Calculations on the point defect Ga<sub>Si</sub> in 4H-SiC in P6<sub>3</sub>mc (4H polytype, hexagonal (h) Si site, charge -1, no free-carrier scattering, 1e20 defects/cm³, averaged over directions) with PBEsol (partly with r²SCAN force constants) + T-matrix and Boltzmann transport (remark: the same calculation in r2SCAN missed its lab check on dopants that give free carriers; from a small supercell, whose images affect the defect strongly) yield a lattice thermal conductivity κ<sub>L</sub> at 300 K in the mass-only approximation for defect scattering of 228 W/m·K.
With HSE06 (partly with r²SCAN force constants) + T-matrix and Boltzmann transport, we obtain for the point defect O<sub>Si</sub> in diamond cubic Si in Fd-3m (charge -1, 1 unpaired electron, O relaxed off the site, like an interstitial beside a vacancy, no free-carrier scattering) (remark: the same calculation in r2SCAN missed its lab check on dopants that give free carriers; leaves out scattering by the defect's spin or reorientation; from a small supercell, whose images affect the defect strongly) a κ<sub>lat</sub>(300 K) at a defect concentration of 1×10¹⁷ cm⁻³ of 173 W/m·K, a κ<sub>lat</sub>(300 K) at a defect concentration of 1×10¹⁸ cm⁻³ of 166 W/m·K, a 300 K lattice thermal conductivity at a defect density of 1E19 cm-3 of 132 W/m·K and a lattice thermal conductivity (LTC) with 1 × 10^20 defects/cm^3 at T = 300 K of 66.2 W/m·K.
With HSE06 (partly with r²SCAN force constants) + T-matrix and Boltzmann transport, we obtain for the point defect Mg<sub>Ga</sub> in zinc-blende GaAs (charge -1, no free-carrier scattering, 1e20 defects/cm³) (remark: the same calculation in r2SCAN missed its lab check on dopants that give free carriers; the defect's scattering is probably a little low) a κ<sub>L</sub> (300 K, defect IFC perturbation only) of 32.7 W/m·K.
With HSE06 (partly with r²SCAN force constants) + T-matrix and Boltzmann transport, we obtain for the point defect Fe<sub>Zn</sub> in ZnInGaO<sub>4</sub> in R3m (ordered model, charge +1, 5 unpaired electrons, no free-carrier scattering, 1e20 defects/cm³, averaged over directions) (remark: the same calculation in r2SCAN missed its lab check on dopants that give free carriers; leaves out scattering by the defect's spin or reorientation; the real, disordered material conducts heat much less well) a lattice thermal conductivity κ<sub>L</sub> at 300 K in the mass-only approximation for defect scattering of 25.3 W/m·K.
Calculations on the point defect Ca<sub>Si</sub> in zinc-blende GeSi in F-43m (ordered model, charge -2, Ca relaxed off the site, no free-carrier scattering, 1e20 defects/cm³) with PBEsol (partly with r²SCAN force constants) + T-matrix and Boltzmann transport (remark: the same calculation in r2SCAN missed its lab check on dopants that give free carriers; from a small supercell, whose images affect the defect strongly; the real, disordered material conducts heat much less well; rough, as an atom is too loosely held to be harmonic) yield a phonon thermal conductivity at 300 K with mean free paths limited to 20 nm by boundary scattering of 6.00 W/m·K, a phonon thermal conductivity at 300 K with mean free paths limited to 100 nm by boundary scattering of 10.3 W/m·K and a phonon thermal conductivity at 300 K with mean free paths limited to 1000 nm by boundary scattering of 15.6 W/m·K.